{"formula": "CdHg2SeTe2", "sg": "Cm", "xc": "B3LYP", "remark": "doubtful: the run may have ended in a false, metastable or unconverged electronic or spin state", "calculated largest energy gap near the Fermi level [eV]": 0.378, "calculated ε(lowest unoccupied) − ε(highest occupied) [eV]": 0.378}
{"formula": "rhombohedral Co3 Rh1 Sb12", "sg": "R3̄", "case": "substitutional Pb on the Sb site (next to 1 Co, 1 Rh and 2 Sb), on 1 of 24 sublattice sites", "xc": "HSE06", "calculated largest energy gap near the Fermi level [eV]": 0.382, "calculated ε(lowest unoccupied) − ε(highest occupied) [eV]": 0.000}